Calculated properties

crystal & space group & system & functional & remark & result \\
\hline
tetragonal HfZr$_{2}$N$_{3}$ & I4/mmm, no. 139 & uniaxially strained by +0.8% along [001] & PBEsol & - & density of states within about 0.2 eV of the Fermi level 0.311 states/eV per atom; energy relative to the unstrained cell 1.201 meV/atom; uniaxial stress, positive in tension 4.301 GPa \\
hexagonal Ge$_{3}$Si$_{3}$N$_{8}$ & P$\bar{6}$, no. 174 & -1% (0001) biaxial strain & PBEsol & - & lattice constant a 7.758 Å; lattice constant c 3.009 Å; density 4.385 g/cm³; mean distance to the nearest neighbour 1.758 Å; shortest distance from Si to its first shell of neighbours 1.725 Å; longest distance from Si to its first shell of neighbours 1.753 Å \\
Pb2HfTiO6 & P4/mmm & - & PBE & doubtful & hole mass (harmonic mean over directions) 0.458 m_e \\
orthorhombic silicon diselenide & Ibam, no. 72 & (001) plane strained biaxially by +1.5%, remaining dimensions unchanged & r2SCAN+rVV10 & - & electron effective mass 0.71 m_e \\